DFT results

We ran DFT-r2SCAN on Ti₂In₂N (R3̄m, #166) and found that its K0 is 116 GPa. We ran DFT-r2SCAN on Hf₄NbC₅ (I4/mmm, #139) and found that its K0 is 259 GPa. We ran r2SCAN+rVV10 on LaY3Sb4 (Cmmm) and found that its K0 is 63 GPa. When Pd₇Al₃ (C2/m, #12) is calculated with DFT-r2SCAN, the K0 is 175 GPa. When Sr2La2O5 (Cmce) is calculated with r2SCAN+rVV10, the K0 is 114 GPa. When CdRh₂O₄ (Fd3̄m, #227) is calculated with r2SCAN+rVV10, the K0 is 195 GPa. We ran r2SCAN+rVV10 on La₂Sc₂Ge₂O (I4/mmm, #139) and found that its K0 is 84 GPa. When Y₂CuGe₃ (Fmmm, #69) is calculated with DFT-r2SCAN, the K0 is 93 GPa.